DFT results

TaNbO5 (space group P2/m, monoclinic) by PBEsol → calculated band gap 1.74 eV
HfO2 (space group P42/nmc) by HSE06@PBE → calculated band gap 6.48 eV [observed: HfO2 (phase not stated): band gap 5.68 eV (approximate value)]
AlGaP2 (space group P-4m2, tetragonal), biaxially strained by -1% in the (001) plane by GFN1-xTB (tight binding) → volume 21.7 Å³ per atom
ZrNb5N6 (space group R32, rhombohedral), at 1.5 GPa by r²SCAN → density of states within about 0.4 eV of the Fermi level 0.278 states/eV per atom
Fe2IrPd (space group P4/mmm, tetragonal), under biaxial strain of +1.6% in the (001) plane, other dimensions fixed by revPBE → net magnetic moment 0.00 μB per atom
RbAsTe2 (space group P4/mbm, tetragonal) by r²SCAN → density 4.800 g/cm³, mean distance to the nearest neighbour 3.014 Å, lattice constant a 8.629 Å, lattice constant c 3.862 Å, mean distance from the Rb site to its 14 nearest neighbours 3.937 Å
In5P4As (space group R3m, rhombohedral), biaxially strained by -3% in the (0001) plane by PBE → lattice constant a 4.118 Å, lattice constant c 52.91 Å, density 4.955 g/cm³, mean distance to the nearest neighbour 2.554 Å, shortest distance from In to its first shell of neighbours 2.546 Å, longest distance from In to its first shell of neighbours 2.659 Å
GaAlNAs (space group Pm, monoclinic) by TPSS → density of states within about 0.4 eV of the Fermi level 0.050 states/eV per atom
Zn5Se4Te (space group I-4m2, tetragonal), applied [110]–[001] shear of +4.5% by r²SCAN → mean electron effective mass 0.12 electron masses
wurtzite GaN, +1% [1-100] uniaxial strain by PBE → energy relative to the unstrained cell 0.970 meV/atom, uniaxial stress, positive in tension 2.752 GPa
half-Heusler MgAgSb, biaxially strained by +2.4% in the (001) plane by r²SCAN (remark: without LO-TO splitting) → highest zone-center phonon frequency 186 cm⁻¹
Ba5Si3 (space group I4/mcm) by MACE-MPA-0 (machine-learned potential) → elastic constant C44 13.78 GPa, Poisson's ratio (Hill average) 0.305, longitudinal speed of sound in a polycrystal 3.183 km/s, transverse speed of sound in a polycrystal 1.687 km/s, elastic Debye temperature 168.4 K
MoTe2, atomically thin sheet, both in-plane lattice constants changed by +1% by HSE06 → electron affinity 3.82 eV
antiperovskite Fe3GaN (space group Pm-3m), spins ferromagnetic by PBE → formation energy -0.18 eV per atom
LuMn3B4O12 (space group R32, rhombohedral) by PBE+U → net magnetic moment 0.60 μB per atom
Zn4Se3Te (space group P3m1) by Stillinger-Weber (force field) → volume 24.3 Å³ per atom
Ru2PtNi (space group P4/mmm, tetragonal) by PBE → volume 13.7 Å³ per atom
W3Mo5 (space group Cmm2) by PET-OMat-S (machine-learned potential) → lowest optical phonon at the zone centre (negative if imaginary) 48.41 cm⁻¹
wurtzite MgTe, biaxially strained by -1.2% in the (0001) plane by LDA → mean in-plane stress, positive in tension -0.601 GPa
CdZnSe2 (space group P3m1, trigonal), biaxially strained by -0.5% in the (0001) plane by PBEsol (remark: without LO-TO splitting) → highest zone-center phonon frequency 211 cm⁻¹
SnPtSe4, atomically thin sheet, uniaxial ΔL/L_0 = +1.2% along the in-plane direction orthogonal to a shortest lattice vector by PBE0@PBE → electron affinity 4.28 eV
fct FePt by PBEsol (remark: without LO-TO splitting) → highest zone-center phonon frequency 239 cm⁻¹
Ru2PtAg (space group P3m1, trigonal), biaxially strained by -3% in the (0001) plane by r²SCAN → density of states within about 0.4 eV of the Fermi level 0.632 states/eV per atom, mean in-plane stress, positive in tension -18.00 GPa
TiMoS4 (space group P-6m2, hexagonal) by PBE+D3(BJ) → density of states at the Fermi level 0.234 states/eV per atom